Compound & Symmetry & System & Method & Remark & Result \\
\hline
an extra Cu atom in amorphous SiO2 with one OH group to six Si & - & charge +1, mean over cells & DD-PBE0 on r²SCAN geometries & not checked against measurements; the glass is a bond-switching model & energy barrier to migrate 10 Å from the most stable site 0.75 eV \\
wurtzite gallium nitride & P6$_{3}$mc, hexagonal & substitutional tin impurity at the gallium site paired with a substitutional manganese impurity at the gallium site, charge +1, spin 2, about C1 symmetry, nucleus: Ga with 4 N at 1.94 to 1.95 Å, 3.18 Å from the atom with the most spin & HSE06 hybrid DFT & - & N↑ − N↓ in the atom's Voronoi cell 0.010 electrons; N$_{s}$↑ − N$_{s}$↓ in the atom's PAW sphere 0.004 electrons; p-projected spin magnetization within the atom's PAW sphere 0.007 electrons; d-orbital spin population in the atom's PAW sphere 0.001 electrons \\
AlAs & F-43m & in shear on (001) along [110], other stresses relaxed & r2SCAN meta-GGA & - & strain energy at 21% shear strain 174.3 meV per atom; strain energy at 24.5% shear strain 232.1 meV per atom; strain energy at 28% shear strain 294.7 meV per atom; strain energy at 31.5% shear strain 359.9 meV per atom; strain energy at 35% shear strain 425.8 meV per atom; strain energy at 38.5% shear strain 486.4 meV per atom \\
the gas-phase ion-pair formation e⁻ + WOCl4(py) → WOCl4⁻ + pyridine⁺ + e⁻ & - & py: pyridine & B2GP-PLYP-D3(BJ)//ωB97X-D3(BJ) & not checked against measurements & thermodynamic energy threshold E$_{thr}$ at 0 K 6.80 eV \\
the aqueous cleavage of the Si-Si bond of Si(SiH3)2F-SiH3 (a cluster model of silicon) by HF2⁻ with NH4⁺ & - & 3 further explicit waters, etchant at 1 mol/L, its parts already together, associative path & r²SCAN-D4/SMD//B3LYP-D4 & this method missed its lab check & ΔG‡ at 25 °C (maximum rise in G from the reactants or any prior minimum) 82.2 kJ mol⁻¹; log10 of the reaction rate per bond in 1/s from the Eyring equation at 25 °C with the preassociated etchant complex at 1 M -1.6 \\
ligand-exchange pathway from RhF$_{6}$ + BCl$_{3}$ to RhClF$_{5}$ + BCl$_{2}$F in the gas phase & - & - & ωB97X-D3(BJ) & - & ΔS≠ at 298 K and 1 bar, quartet spin surface, from separated reactants -125.1 J/(mol K); zero-point vibrational energy contribution to the activation enthalpy from separated reactants, quartet path -1.1 kJ mol⁻¹ \\
Al(CH$_{3}$CH(CH$_{3}$)O)(CH$_{3}$)(NH$_{2}$)(g) + NH$_{3}$(g) → Al(CH$_{3}$CH(CH$_{3}$)O)(NH$_{2}$)$_{2}$(g) + CH$_{4}$(g) & - & - & PBE0-D3(BJ)//ωB97X-D3(BJ) & the same calculation in ωB97M-V missed its lab check on activation energies & 298 K activation enthalpy for the singlet channel measured from the separated-reactant asymptote 25.5 kJ mol⁻¹ \\
amorphous In-Ga-O with In:Ga = 1:2 & - & O atom (bonded to 1 In and 2 Ga; 3.86 Å from the defect) at interstitial H (charge -1; as a hydroxyl; nearest metals Ga at 2.5 Å, Ga at 2.6 Å, In at 2.9 Å, In at 3.1 Å and Ga at 3.3 Å) & r2SCAN meta-GGA & such values missed their lab check; a learned potential made the glass; it may ionize in a larger cell; metals trap two of the electrons, and in HSE06 such forms are almost never as stable as charge +1 & ¹⁷O C_Q 5.26 MHz; η (EFG) 0.27 \\